DFT results

| compound | space group | theory | calculated E_g [eV] |
|---|---|---|---|
| AuCrS2 | R-3m, no. 166 | HSE | 1.8 |